Calculated properties

Compound & System & Functional & Remark & Result \\
\hline
CH2CHCCH2* + O* -> CH2CHCCH* + OH* on Mo (110) & - & rev-vdW-DF2 & a lower path, on which other bonds change too, may exist & C-H distance in the transition state (breaking bond) 1.54 Å; H-O distance in the transition state (forming bond) 1.26 Å; magnitude of the transition state's imaginary frequency (rigid slab) 1499 cm-1; net Bader charge on the adsorbate in the transition state -2.42 e; zero-point correction to the forward barrier -0.16 eV \\
interstitial O2 in low-density a-InGaZnO4 (5.53 g/cm³) & at a site beside a void where it rests at charge 0 as a triplet O2 molecule, with O bonded to no metal, and O bonded to no metal, Fermi level at the conduction band minimum, against O2 gas & HSE06 (relaxed in HSE06) & a learned potential made the glass; not checked against measurements, and a related check on crystals missed; without dispersion; one site in one model & formation energy (charge -1) -0.64 eV \\
free-standing (110) slab of cubic (Fm-3m) HfO2 with 8 cation layers & with 2 H2O taken up on each face per 36 Å² cell & r²SCAN+rVV10 & not checked against measurements; the film left that phase as it relaxed, and what it became depends on the search & mean bond length in cation layer 1 (counted from the surface, mean of both faces) 2.102 Å; mean bond length in cation layer 2 (counted from the surface, mean of both faces) 2.121 Å; mean bond length in cation layer 3 (counted from the surface, mean of both faces) 2.121 Å; mean bond length in cation layer 4 (counted from the surface, mean of both faces) 2.123 Å \\
two-atom system of uncharged P and Ti in free space & lowest electronic state found, spin-unrestricted & scalar-relativistic MP2 & less sure, as one determinant describes the pair poorly; unlike r2SCAN's & net number of unpaired spins (2 Å apart) 3 \\
decomposition of surface-bound P2 to 2 surface-bound phosphorus atoms on the Ru(10-15) facet & - & harmonic transition-state theory on optB88-vdW//rev-vdW-DF2 & the same calculation in rev-vdW-DF2 missed its lab check on barriers; the saddle has no imaginary mode on a rigid slab & log10 of the forward rate constant in s⁻¹ (200 °C) 12.7; log10 of the forward rate constant in s⁻¹ (300 °C) 12.7; log10 of the forward rate constant in s⁻¹ (400 °C) 12.6; log10 of the backward rate constant in s⁻¹ (300 °C, per site at unit coverages) -2.6 \\
amorphous 1:3:2 indium-gallium-zinc oxide & In atom (bonded to 6 O at 2.05 to 2.39 Å), defect-free, quenched sample 7 & HSE06 on r²SCAN geometries & such values missed their lab check, which had only other elements; a learned potential made the glass & quadrupole coupling C_Q of ¹¹⁵In 259 MHz \\
CCl⁺ + O + 2e⁻ channel in electron ionization of gaseous ClCO & - & r²SCAN-D4//ωB97X-D3(BJ) & not checked against measurements & thermochemical threshold energy at 0 K 16.50 eV \\
perovskite SrTiO3:Hf (1 Hf_Ti per 4 f.u.) & (001) film at +2% biaxial strain, space group P1, pseudocubic axes a ≤ b, single domain at 0 K and fixed strain & GGA-PBEsol & the same calculation in r2SCAN+rVV10 missed its lab check; for one orientation of the dopants; seems to include a switch that may be irreversible; the cell is polar, so this may be a frozen ferroelectric's response; r2SCAN+rVV10 missed a lab check of how strain shifts anatase's soft mode; omits the quantum motion that keeps real SrTiO3 non-polar & polarization induced by 1 MV/cm (normal to the film, in the softer sense) 23.42 μC/cm²; energy density stored at 1 MV/cm (normal to the film, in the softer sense) 2.30 J/cm³ \\